Calculated properties

When AgAuCl4 (C2/c) (+2% biaxial strain in the (001) plane) is calculated with PET-OMAD-S+D3(BJ) (machine-learned potential), the frequency of the lowest Γ-point optical mode (negative values denote imaginary frequencies) is 29.42 cm-1.